silicon carbide (SiC) (#186), P_C at the Si core of the vacancy-type Frank partial, 4H polytype, b = 1/4[0001], line direction ⟨11-20⟩, fault plane (0001), lowest-energy core found, one defect every 12.3 Å along the line
functional: DFT (r2SCAN)
distance from P to its nearest atom (in the bulk, charge +1): 2.15 Å
Löwdin charge of P (in the bulk, charge +1): -0.11 e